Calculated properties

Within TASK, interstitial O near the interface of amorphous HfO2 on amorphous In2O3 (1.1 Å into the amorphous In2O3 from interface 2, bonded to 2 In + 1 O at charge +2, bonded to 1 Hf + 3 In at charge -2) (remark: one site in one model; the glass itself may hold the carrier; includes a wider rearrangement of the stack; the defect moves or rebonds away from this site; not converged with the cell's size; the same calculation in HSE06 missed its lab check) is found to have a transition level above valence band of amorphous In2O3 (0/-2) of 0.93 eV.